{"formula": "KLiSe", "sg": "P4/nmm", "case": "temperature: 300", "xc": "Boltzmann equation in PET-MAD (on a structure that the potential relaxed and DFT didn't)", "average κL at room temperature (MLIP, BTE) [W m-1 K-1]": 3.60, "BTE-calculated κ_latt in the direction of easiest heat flow at room temperature (ML interatomic potential) [W m-1 K-1]": 4.30, "smallest eigenvalue of κ_lat (ML potential, phonon BTE, T = 300 K) [W m-1 K-1]": 2.20, "anisotropy factor κ_lat(max)/κ_lat(min) at room temperature from the BTE with MLIP force constants": 1.96, "isotopically pure mean κL at room temperature (MLIP, BTE) [W m-1 K-1]": 3.80, "mean frequency-normalised phonon linewidth at room temperature from MLIP-based Boltzmann transport [%]": 2.2}